Within PBEsol on HSE06 geometries, an O vacancy (charge +2; 4.1 Å into the amorphous ZrO2 from the interface; nearest its centre are O at 1.6 Å, O at 1.7 Å and Zr at 2.2 Å) in a stack of amorphous ZrO₂ film on amorphous Al₂O₃ (remark: atoms' shifts narrowly missed their lab check; one small model of the interface; includes a wider rearrangement of the stack) is found to have a defect-induced ΔEB(Zr 3d) (initial state, one atom 3.6 Å from the defect center, higher of 2 distinct values there) of 0.67 eV, a change in O 1s binding energy on introducing the defect (initial-state model, single atom, lower in value of 2 kinds of site 3.6 Å from the defect centre) of 0.22 eV, a defect-induced ΔEB(O 1s) (initial state, one atom 3.6 Å from the defect center, higher of 2 distinct values there) of 0.30 eV and a defect-induced O 1s XPS binding energy shift in the initial-state approximation, averaged over 2 atoms located 3.7 Å from the center of the defect of 0.21 eV.